Relaxed structures from a DFT study of the aqueous equilibrium [Sc(C6H5O7)(H2O)4] ⇌ [Sc(C6H5O7)(OH)(H2O)3]⁻ + H⁺; ligand, in any protonation state: citrate

They can include metastable forms and fragments. Learned potentials proposed many of the starting structures.

A dissolved species (6 C, 13 H, 11 O and 1 Sc atoms, singlet), relaxed in B3LYP-D4 in a continuum of water:
31
pbc="F F F"
Sc 0.293 -1.149 -0.641
O 0.251 0.233 0.859
C -0.135 1.521 0.427
C 1.054 2.235 -0.244
C 1.735 1.51 -1.405
O 1.536 0.245 -1.561
O 2.492 2.161 -2.144
C -0.615 2.347 1.638
C -1.655 1.65 2.495
O -2.527 2.251 3.109
O -1.546 0.333 2.581
C -1.276 1.352 -0.618
O -1.318 0.185 -1.154
O -2.034 2.288 -0.901
H 0.758 3.236 -0.589
H 1.833 2.381 0.523
H 0.255 2.527 2.293
H -1.004 3.323 1.327
O 1.731 -2.695 -1.462
O -0.529 -1.847 -2.628
O 1.35 -2.112 1.096
O -1.312 -2.503 0.124
H -0.783 0.049 1.945
H 2.591 -2.803 -1.025
H 1.918 -2.693 -2.414
H -1.39 -1.46 -2.852
H -0.587 -2.79 -2.85
H 1.362 -3.074 1.225
H 1.153 -1.719 1.961
H -1.388 -2.621 1.085
H -2.215 -2.361 -0.201

A dissolved species (6 C, 15 H, 12 O and 1 Sc atoms, singlet), relaxed in B3LYP-D4 in a continuum of water:
34
pbc="F F F"
Sc -0.618 0.719 -0.811
O 0.208 -1.06 0.231
C 0.7 -0.756 1.548
C -0.489 -0.822 2.509
C -1.699 0.035 2.136
O -1.774 0.539 0.956
O -2.59 0.19 2.988
C 1.793 -1.77 1.91
C 2.921 -1.847 0.87
O 4.086 -2.08 1.247
O 2.576 -1.699 -0.358
C 1.268 0.689 1.534
O 0.859 1.424 0.569
O 2.031 1.064 2.434
H -0.168 -0.549 3.525
H -0.842 -1.865 2.555
H 1.332 -2.771 1.964
H 2.208 -1.541 2.898
O -0.775 1.596 -2.962
O -0.853 2.946 -0.647
O -1.209 -1.087 -2.001
O -2.84 1.06 -1.347
O 1.401 0.398 -1.863
H 1.025 -1.422 -0.246
H -0.598 0.987 -3.697
H -0.208 2.367 -3.125
H -1.726 3.316 -0.853
H -0.588 3.317 0.209
H -1.707 -0.974 -2.827
H -0.545 -1.772 -2.176
H -3.448 0.6 -0.746
H -3.146 0.873 -2.248
H 1.386 0.089 -2.782
H 2.028 -0.193 -1.394

A dissolved species (6 C, 11 H, 10 O and 1 Sc atoms, singlet), relaxed in B3LYP-D4 in a continuum of water:
28
pbc="F F F"
Sc -0.728 0.011 -1.317
O 0.7 0.421 0.027
C 0.291 0.068 1.337
C -0.628 1.159 1.921
C -1.858 1.558 1.103
O -1.94 1.182 -0.133
O -2.725 2.259 1.642
C 1.531 -0.094 2.238
C 2.599 -1.014 1.678
O 3.33 -1.696 2.383
O 2.737 -1.015 0.359
C -0.509 -1.274 1.252
O -0.68 -1.981 2.248
O -0.979 -1.531 0.077
H -0.966 0.876 2.928
H -0.028 2.077 2.035
H 1.253 -0.441 3.239
H 2.003 0.898 2.345
O 0.058 1.535 -2.674
O 0.328 -1.483 -2.547
O -2.484 -0.36 -2.586
H 2.001 -0.418 -0.028
H -0.089 1.518 -3.634
H 0.928 1.943 -2.532
H 0.97 -1.233 -3.231
H 0.663 -2.296 -2.136
H -2.473 -0.823 -3.439
H -3.307 0.153 -2.551

A dissolved species (6 C, 13 H, 11 O and 1 Sc atoms, singlet), relaxed in B3LYP-D4 in a continuum of water:
31
pbc="F F F"
Sc 0.204 -1.418 -0.087
O 0.682 0.508 -0.047
C -0.097 1.571 0.412
C -0.605 1.33 1.851
C -1.493 0.101 2.036
O -1.2 -0.963 1.367
O -2.432 0.147 2.845
C -1.294 1.852 -0.541
C -0.851 2.063 -1.978
O -0.753 1.013 -2.761
O -0.577 3.183 -2.405
C 0.821 2.821 0.451
O 0.473 3.925 0.826
O 2.051 2.565 0.038
H 0.275 1.181 2.5
H -1.144 2.212 2.218
H -1.82 2.754 -0.206
H -1.98 0.997 -0.484
O -0.338 -3.556 0.316
O 1.83 -2.11 -1.409
O 1.757 -1.837 1.476
O -0.979 -1.245 -1.702
H 2.032 1.593 -0.188
H -1.197 -3.761 0.721
H -0.193 -4.234 -0.364
H 2.653 -2.533 -1.119
H 1.715 -2.319 -2.349
H 2.509 -1.232 1.58
H 2.108 -2.731 1.613
H -1.251 -1.949 -2.306
H -0.906 0.076 -2.304

A dissolved species with 12 outer waters (6 C, 37 H, 23 O and 1 Sc atoms, singlet), relaxed in B3LYP-D4 in a continuum of water:
67
pbc="F F F"
Sc 0.11 -0.266 -0.101
O 0.524 1.178 1.328
C 0.2 2.507 0.97
C 1.318 3.113 0.101
C 1.63 2.356 -1.185
O 1.368 1.102 -1.25
O 2.16 2.981 -2.127
C 0.003 3.351 2.246
C -0.919 2.724 3.278
O -1.633 3.378 4.024
O -0.874 1.401 3.359
C -1.091 2.472 0.112
O -1.355 1.327 -0.387
O -1.752 3.503 -0.103
H 1.086 4.156 -0.152
H 2.246 3.12 0.697
H 0.985 3.459 2.738
H -0.362 4.357 2.006
O 1.625 -1.721 -0.782
O -0.698 -0.75 -2.052
O 0.732 -1.426 1.697
O -1.753 -1.352 0.474
H -0.264 1.078 2.585
H 2.456 -1.683 -0.229
H 1.919 -1.535 -1.702
H -0.904 -0.056 -2.74
H -0.592 -1.635 -2.482
H 0.685 -2.418 1.665
H 0.274 -1.176 2.513
H -1.969 -1.309 1.454
H -2.545 -0.989 0.004
O 3.113 0.821 2.067
H 3.122 0.688 3.027
H 2.158 0.968 1.835
O -3.713 0.076 -0.821
H -3.82 -0.18 -1.75
H -2.965 0.718 -0.818
O 1.348 1.923 -4.551
H 1.686 2.335 -3.718
H 1.715 1.021 -4.508
O -1.235 1.152 -3.829
H -1.725 1.9 -3.414
H -0.358 1.513 -4.099
O -1.328 -3.937 -0.366
H -1.576 -3.026 -0.07
H -2.141 -4.463 -0.306
O -2.316 -1.198 3.059
H -1.928 -0.367 3.382
H -1.806 -1.929 3.49
O 3.844 -1.422 0.688
H 3.978 -2.139 1.326
H 3.61 -0.629 1.237
O -2.712 3.233 -2.692
H -3.645 2.972 -2.677
H -2.463 3.337 -1.742
O -0.52 -3.301 -2.932
H -0.78 -3.648 -2.045
H 0.401 -3.578 -3.052
O 0.407 -4.085 1.714
H 1.147 -4.702 1.611
H -0.187 -4.215 0.934
O 2.383 -0.527 -3.182
H 3.347 -0.445 -3.231
H 2.095 0.189 -2.561
O -0.974 -3.384 4.033
H -0.444 -3.707 3.27
H -0.327 -3.21 4.734

A dissolved species with 12 outer waters (6 C, 39 H, 24 O and 1 Sc atoms, singlet), relaxed in B3LYP-D4 in a continuum of water:
70
pbc="F F F"
Sc 0.225 0.46 -0.287
O 0.366 2.256 0.665
C -0.258 3.332 -0.018
C 0.675 3.875 -1.115
C 1.126 2.84 -2.137
O 0.723 1.639 -2.006
O 1.882 3.196 -3.071
C -0.567 4.465 0.981
C -1.36 4.042 2.199
O -2.125 4.781 2.796
O -1.161 2.795 2.623
C -1.572 2.796 -0.675
O -1.646 1.519 -0.759
O -2.433 3.587 -1.084
H 0.194 4.704 -1.657
H 1.576 4.29 -0.636
H 0.393 4.857 1.358
H -1.092 5.294 0.492
O 2.24 -0.226 -1.042
O -0.447 -1.141 -1.669
O 1.315 -0.519 1.392
O -1.387 -0.413 1.043
H -0.509 2.344 1.984
H 2.538 -1.163 -0.951
H 2.493 0.061 -1.947
H -1.412 -1.091 -1.878
H -0.269 -1.957 -1.129
H 1.069 -1.465 1.362
H 1.143 -0.18 2.31
H -1.164 -0.866 1.901
H -2.137 0.193 1.268
O 0.449 -2.912 0.137
H -0.108 -3.712 0.23
H 1.324 -3.171 -0.226
O -1.695 -4.611 0.475
H -2.028 -5.413 0.045
H -2.302 -3.871 0.21
O -1.145 -4.356 3.153
H -0.292 -4.79 3.308
H -1.349 -4.526 2.201
O 1.006 -1.271 -4.09
H 1.669 -0.549 -4.021
H 0.485 -1.202 -3.26
O 2.601 -3.423 -3.631
H 2.094 -4.231 -3.804
H 1.983 -2.675 -3.849
O -3.42 1.172 1.923
H -3.883 0.707 2.637
H -2.822 1.797 2.376
O -3.038 -0.421 -2.081
H -3.29 -0.195 -2.989
H -2.72 0.42 -1.669
O 2.377 2.702 2.403
H 3.215 2.388 2.033
H 1.713 2.597 1.671
O -3.138 -2.362 0.032
H -2.494 -1.729 0.421
H -3.322 -1.958 -0.836
O 2.935 0.694 -3.627
H 3.826 0.726 -4.006
H 2.621 1.631 -3.558
O -1.017 -1.633 3.402
H -0.17 -1.393 3.807
H -1.009 -2.621 3.331
O 1.113 0.684 3.789
H 0.229 1.039 3.97
H 1.615 1.45 3.414
O 2.924 -2.896 -1.004
H 3.769 -3.23 -0.67
H 2.874 -3.161 -1.961

A dissolved species (6 C, 12 H, 11 O and 1 Sc atoms, charge -1, singlet), relaxed in B3LYP-D4 in a continuum of water:
30
pbc="F F F"
Sc 1.176 -0.057 -1.006
O -0.528 -0.853 0.194
C -0.856 0.011 1.297
C 0.042 -0.387 2.471
C 1.544 -0.43 2.184
O 1.958 -0.316 0.974
O 2.314 -0.599 3.147
C -2.346 -0.163 1.629
C -3.271 0.062 0.424
O -2.849 -0.372 -0.708
O -4.378 0.608 0.597
C -0.556 1.487 0.895
O 0.189 1.642 -0.133
O -1.014 2.408 1.587
H -0.13 0.286 3.323
H -0.246 -1.398 2.801
H -2.628 0.504 2.451
H -2.502 -1.201 1.969
O -0.678 0.223 -2.429
O 1.349 -1.83 -1.841
O 1.71 1.443 -2.599
O 3.446 0.076 -1.122
H -1.378 -0.885 -0.346
H -0.73 -0.445 -3.13
H -1.543 0.182 -1.968
H 0.593 -2.394 -2.054
H 2.549 1.428 -3.085
H 1.011 1.605 -3.253
H 3.906 -0.257 -1.909
H 3.842 -0.376 -0.359

A dissolved species (6 C, 10 H, 10 O and 1 Sc atoms, charge -1, singlet), relaxed in B3LYP-D4 in a continuum of water:
27
pbc="F F F"
Sc 1.293 1.314 -0.202
O 0.285 -0.623 0.17
C -1.128 -0.402 0.329
C -1.387 0.035 1.777
C -0.616 1.249 2.302
O 0.373 1.711 1.617
O -0.958 1.728 3.394
C -1.866 -1.71 0.007
C -1.473 -2.327 -1.343
O -2.334 -2.95 -1.999
O -0.251 -2.191 -1.7
C -1.565 0.735 -0.645
O -0.615 1.489 -1.074
O -2.758 0.879 -0.928
H -1.124 -0.807 2.438
H -2.461 0.224 1.919
H -2.95 -1.552 0.049
H -1.607 -2.449 0.785
O 2.995 0.324 0.787
O 1.887 0.35 -2.123
O 2.17 2.968 -0.601
H 0.332 -1.287 -0.607
H 3.907 0.503 0.506
H 2.948 -0.628 0.975
H 2.824 0.239 -2.35
H 1.441 -0.472 -2.39
H 2.639 3.649 -1.093

A dissolved species (6 C, 14 H, 12 O and 1 Sc atoms, charge -1, singlet), relaxed in B3LYP-D4 in a continuum of water:
33
pbc="F F F"
Sc -1.005 -0.885 -0.093
O 0.645 -0.04 0.637
C 1.244 1.08 0.058
C 2.69 0.729 -0.378
C 2.754 -0.602 -1.124
O 2.073 -0.697 -2.201
O 3.447 -1.534 -0.649
C 1.332 2.269 1.054
C 0.052 3.058 1.345
O -0.999 2.439 1.714
O 0.104 4.31 1.241
C 0.397 1.504 -1.168
O -0.657 0.788 -1.36
O 0.71 2.48 -1.865
H 3.084 1.527 -1.026
H 3.321 0.675 0.521
H 1.691 1.846 2.007
H 2.09 2.979 0.701
O -0.109 -2.031 -1.729
O -2.043 0.121 1.513
O -0.071 -2.375 1.383
O -2.409 -2.688 0.127
O -2.904 -0.496 -1.306
H 0.053 -2.98 -1.613
H 0.768 -1.612 -1.998
H -2.997 0.282 1.455
H -1.588 1.03 1.626
H -0.577 -2.692 2.148
H 0.667 -1.852 1.742
H -3.032 -2.893 -0.589
H -2.071 -3.544 0.431
H -2.88 0.391 -1.702
H -3.781 -0.589 -0.902

A dissolved species (6 C, 12 H, 11 O and 1 Sc atoms, charge -1, singlet), relaxed in B3LYP-D4 in a continuum of water:
30
pbc="F F F"
Sc -0.157 -1.255 0.23
O -0.751 0.614 0.227
C -0.032 1.446 -0.647
C -0.676 1.352 -2.049
C -0.796 -0.062 -2.631
O -0.619 -1.084 -1.87
O -1.086 -0.172 -3.838
C -0.046 2.881 -0.121
C 0.589 3.082 1.264
O 0.459 4.226 1.777
O 1.222 2.13 1.815
C 1.434 0.939 -0.796
O 1.62 -0.284 -0.451
O 2.314 1.668 -1.281
H -1.703 1.749 -1.979
H -0.143 1.976 -2.781
H 0.471 3.558 -0.82
H -1.09 3.228 -0.069
O 0.805 -0.51 2.214
O 1.357 -2.894 0.503
O -1.661 -1.592 1.868
O -1.361 -3.105 -0.35
H 0.957 0.463 2.047
H 1.673 -0.877 2.441
H 2.227 -2.697 0.884
H 1.1 -3.766 0.843
H -1.351 -1.355 2.756
H -2.203 -2.39 1.962
H -1.274 -3.937 0.142
H -1.279 -3.332 -1.29

A dissolved species with 12 outer waters (6 C, 34 H, 22 O and 1 Sc atoms, charge -1, singlet), relaxed in B3LYP-D4 in a continuum of water:
63
pbc="F F F"
Sc 1.205 0.377 -0.29
O 0.647 -1.719 0.415
C -0.772 -1.783 0.64
C -1.075 -1.217 2.034
C -0.631 0.216 2.291
O 0.24 0.746 1.521
O -1.118 0.832 3.264
C -1.244 -3.244 0.545
C -0.793 -3.952 -0.733
O -1.566 -4.743 -1.315
O 0.4 -3.702 -1.124
C -1.472 -0.9 -0.433
O -0.701 -0.102 -1.084
O -2.698 -0.97 -0.575
H -0.564 -1.847 2.78
H -2.152 -1.294 2.237
H -2.334 -3.288 0.644
H -0.806 -3.797 1.392
O 3.096 0.164 0.742
O 2.136 -0.481 -2.022
O 1.435 2.272 -0.81
H 0.827 -2.462 -0.254
H 3.859 0.073 0.12
H 3.115 -0.597 1.381
H 3.119 -0.443 -2.038
H 1.814 -1.25 -2.575
H 0.758 2.789 -1.298
O 2.59 -1.892 2.399
H 1.812 -2.025 1.814
H 3.108 -2.707 2.324
O 1.115 -2.486 -3.41
H 0.817 -3.062 -2.661
H 1.744 -3.023 -3.914
O -4.169 -5.094 -0.548
H -4.311 -6.051 -0.588
H -3.22 -4.97 -0.8
O -2.815 -0.441 5.018
H -2.211 0.023 4.389
H -2.904 0.167 5.767
O -2.42 3.545 0.162
H -1.755 3.683 -0.546
H -1.907 3.52 1.006
O 1.593 3.807 1.424
H 1.793 4.704 1.117
H 1.562 3.252 0.598
O -3.925 1.545 -1.039
H -3.401 2.191 -0.51
H -3.541 0.667 -0.831
O -1.916 1.493 -3.028
H -1.423 0.868 -2.449
H -2.758 1.601 -2.531
O 3.897 2.757 -1.758
H 4.307 3.393 -1.153
H 2.972 2.619 -1.405
O -0.952 3.551 2.523
H -0.039 3.662 2.165
H -0.973 2.628 2.862
O -0.646 3.661 -2.024
H -0.552 4.398 -2.646
H -1.109 2.935 -2.52
O 4.71 0.209 -1.427
H 4.568 1.18 -1.593
H 5.633 0.014 -1.643

A dissolved species with 12 outer waters (6 C, 36 H, 23 O and 1 Sc atoms, charge -1, singlet), relaxed in B3LYP-D4 in a continuum of water:
66
pbc="F F F"
Sc 1.074 -0.129 -0.826
O -0.372 -1.287 0.481
C -0.692 -0.603 1.702
C 0.383 -0.975 2.726
C 1.801 -0.723 2.242
O 1.966 -0.11 1.133
O 2.767 -1.102 2.939
C -2.091 -1.024 2.197
C -3.164 -0.908 1.116
O -2.887 -1.436 -0.004
O -4.247 -0.317 1.37
C -0.663 0.926 1.424
O -0.258 1.282 0.269
O -1.02 1.711 2.321
H 0.236 -0.408 3.658
H 0.288 -2.041 2.983
H -2.36 -0.433 3.079
H -2.04 -2.085 2.493
O -0.617 -0.019 -2.287
O 1.391 -1.904 -1.659
O 1.516 1.665 -1.995
O 3.399 -0.065 -1.119
H -1.25 -1.481 0.038
H -1.208 -0.791 -2.45
H -1.231 0.737 -2.132
H 0.698 -2.583 -1.781
H 2.302 2.194 -1.711
H 0.848 2.298 -2.366
H 3.634 -0.567 -1.934
H 3.878 -0.513 -0.376
O 0.424 4.024 1.975
H 0.147 4.45 1.151
H -0.188 3.253 2.077
O -4.685 1.475 -0.74
H -4.596 0.847 0.013
H -5.193 2.22 -0.386
O 3.469 -1.817 -3.256
H 3.209 -1.415 -4.098
H 2.61 -1.948 -2.747
O -2.5 -1.994 -2.584
H -2.922 -1.778 -1.722
H -3.184 -1.907 -3.264
O 3.839 2.698 -0.987
H 4.006 1.735 -1.052
H 3.502 2.798 -0.063
O 4.767 -1.262 0.957
H 4.157 -1.166 1.726
H 5.555 -0.75 1.194
O 2.794 2.609 1.561
H 1.963 3.125 1.685
H 2.5 1.683 1.451
O -6.511 -1.478 0.234
H -5.697 -1.056 0.593
H -6.621 -1.08 -0.642
O -2.149 2.143 -1.517
H -1.59 2.024 -0.719
H -3.076 1.936 -1.24
O 2.327 -2.358 5.352
H 2.491 -1.906 4.49
H 3.204 -2.452 5.751
O -0.276 3.418 -3.016
H -0.393 3.271 -3.967
H -1.094 3.065 -2.597
O -0.612 -3.919 -2.026
H -0.409 -4.468 -2.797
H -1.347 -3.332 -2.317

A dissolved species with 12 outer waters (6 C, 38 H, 24 O and 1 Sc atoms, charge -1, singlet), relaxed in B3LYP-D4 in a continuum of water:
69
pbc="F F F"
Sc 1.974 -0.642 -0.141
O 0.037 -1.547 0.632
C -0.315 -1.056 1.938
C 0.479 -1.854 2.975
C 2.001 -1.825 2.861
O 2.541 -1.431 1.759
O 2.671 -2.208 3.833
C -1.824 -1.234 2.166
C -2.668 -0.474 1.15
O -2.19 -0.381 -0.027
O -3.774 0.012 1.491
C 0.086 0.443 1.992
O 0.948 0.812 1.14
O -0.43 1.195 2.845
H 0.206 -1.518 3.985
H 0.175 -2.911 2.898
H -2.091 -0.935 3.185
H -2.063 -2.305 2.059
O 0.619 0.131 -1.665
O 1.928 -2.242 -1.411
O 2.993 1.302 -0.494
O 4.18 -1.039 -0.552
H -0.699 -1.216 0.047
H 0.13 -0.496 -2.262
H 0.005 0.876 -1.485
H 1.059 -2.589 -1.654
H 3.76 1.239 -1.084
H 2.423 2.038 -0.856
H 4.355 -1.982 -0.778
H 4.734 -0.842 0.241
O 2.774 -0.958 -3.7
H 2.474 -1.442 -2.886
H 3.74 -1.025 -3.685
O -0.794 -1.501 -3.245
H -1.708 -1.136 -3.115
H -0.592 -1.37 -4.183
O 1.444 3.144 -1.68
H 1.562 2.684 -2.546
H 0.535 2.923 -1.401
O -4.497 0.159 4.112
H -5.144 0.878 4.162
H -4.261 0.093 3.151
O 4.099 -3.701 -1.272
H 4.435 -3.871 -2.165
H 3.189 -3.302 -1.402
O -1.225 2.059 -0.944
H -1.935 2.308 -1.581
H -1.604 1.269 -0.495
O 5.161 -0.54 1.946
H 4.264 -0.918 2.099
H 5.776 -1.184 2.327
O -4.995 1.808 -0.184
H -4.546 1.127 0.381
H -5.864 1.43 -0.386
O 1.947 1.7 -4.006
H 2.256 0.774 -3.853
H 2.587 2.083 -4.623
O -3.233 -0.501 -2.549
H -3.357 0.444 -2.77
H -2.977 -0.473 -1.597
O -1.987 0.921 5.145
H -2.879 0.666 4.821
H -1.438 0.958 4.332
O -3.53 2.313 -2.428
H -3.89 3.058 -2.932
H -4.125 2.196 -1.642
O -1.028 3.594 1.43
H -0.772 2.856 2.021
H -1.114 3.157 0.556
